DFT results

With r2SCAN, we obtain for CaZn7O8 in P3m1 (remark: signs depend on the cell's orientation) a SHG tensor component d33 of -16.7 pm/V, a SHG tensor component d31 of 4.42 pm/V and a SHG tensor component d22 of -1.79 pm/V.
With r2SCAN, we obtain for Zn5SeS4 in I-4m2 (remark: signs depend on the cell's orientation) a SHG tensor component d31 of -11.8 pm/V.
With r2SCAN, we obtain for zirconium pentatelluride in Cm (remark: signs depend on the cell's orientation) a SHG tensor component d11 of 986 pm/V, a SHG tensor component d31 of 115 pm/V, a SHG tensor component d32 of -80.3 pm/V, a SHG tensor component d13 of 55.0 pm/V, a SHG tensor component d33 of -5.51 pm/V and a SHG tensor component d12 of 4.69 pm/V.
Calculations on Mo₂WSe₆ in P3m1 with r2SCAN (remark: signs depend on the cell's orientation) yield a SHG tensor component d22 of -6.03 pm/V, a SHG tensor component d33 of -0.94 pm/V and a SHG tensor component d31 of 0.77 pm/V.
With r2SCAN, we obtain for Nb₃Bi₅O₁₅ in Pnc2 (remark: signs depend on the cell's orientation) a SHG tensor component d33 of 9.72 pm/V, a SHG tensor component d32 of 2.45 pm/V and a SHG tensor component d31 of 1.79 pm/V.
Calculations on Hg(OH)F in P212121 with r2SCAN (remark: signs depend on the cell's orientation) yield a SHG tensor component d14 of 0.75 pm/V.
With r2SCAN, we obtain for Cu6TaNbS8 in P-4m2 (remark: signs depend on the cell's orientation) a SHG tensor component d31 of -7.13 pm/V.
Calculations on RbNaMgP2O7 in Cmc21 with r2SCAN (remark: signs depend on the cell's orientation) yield a SHG tensor component d31 of 0.56 pm/V, a SHG tensor component d33 of -0.45 pm/V and a SHG tensor component d32 of -0.20 pm/V.
Calculations on YCuSeS in P3m1 with r2SCAN (remark: signs depend on the cell's orientation) yield a SHG tensor component d33 of -54.0 pm/V, a SHG tensor component d31 of 16.7 pm/V and a SHG tensor component d22 of -3.15 pm/V.
Calculations on PbB₅O₇F₃ in Cmc2₁ with r2SCAN (remark: signs depend on the cell's orientation) yield a SHG tensor component d31 of -1.99 pm/V, a SHG tensor component d33 of 1.30 pm/V and a SHG tensor component d32 of 0.78 pm/V.
Calculations on Rh₄GaLiO₈ in F4̄3m with r2SCAN (remark: signs depend on the cell's orientation) yield a SHG tensor component d14 of 5.20 pm/V.
Calculations on calcium borohydride borate in Cmc2₁ with r2SCAN (remark: signs depend on the cell's orientation) yield a SHG tensor component d31 of 0.68 pm/V, a SHG tensor component d33 of -0.34 pm/V and a SHG tensor component d32 of -0.26 pm/V.
With r2SCAN, we obtain for Zn₂AgBO₄ in I4̄2m (remark: signs depend on the cell's orientation) a SHG tensor component d14 of 6.61 pm/V.
Calculations on lithium orthoniobate in Pmn2₁ with r2SCAN (remark: signs depend on the cell's orientation) yield a SHG tensor component d31 of -1.10 pm/V, a SHG tensor component d32 of -1.05 pm/V and a SHG tensor component d33 of 0.63 pm/V.
Calculations on Ga₃YCaO₇ in Cmm2 with r2SCAN (remark: signs depend on the cell's orientation) yield a SHG tensor component d32 of 0.45 pm/V, a SHG tensor component d31 of -0.13 pm/V and a SHG tensor component d33 of -0.13 pm/V.
With r2SCAN, we obtain for AlZn₂CuTe₄ in I4̄2m (remark: signs depend on the cell's orientation) a SHG tensor component d14 of 46.1 pm/V.